First-principles data

[BLYP] B4N3As (space group P3m1), -1.2% biaxial strain in the (0001) plane: mean density of states in a window of roughly ±0.2 eV centred on E_F = 0.167 states/eV per atom, ΔE vs. the undeformed cell = 3.583 meV per atom, average in-plane stress (σ_xx + σ_yy)/2 (tensile > 0) = -3.078 GPa
[TPSS] Ca2La4Mn2ON (space group I4/mmm) (remark: doubtful: it includes the strain energy of another functional's geometry): enthalpy of formation = -0.6 eV atom⁻¹
[DFT (r2SCAN)] Cu2GaInTi2 (space group P-6m2), in the unit cell of Ti2Pd2InGa: basal-plane resistivity due to electron-phonon scattering at room temperature = 145.0 μΩ-cm, phonon-limited electrical resistivity ρ_c at room temperature = 20.84 μΩ-cm, electron-phonon coupling constant λ = 0.651, electron MFP at room temperature = 2.383 nm
[MACE-MPA-0 (machine-learned potential)] FeGaRhZr (space group F-43m), +0.75% (001) biaxial strain: ΔE vs. the undeformed cell = 1.008 meV per atom, average in-plane stress (σ_xx + σ_yy)/2 (tensile > 0) = 1.435 GPa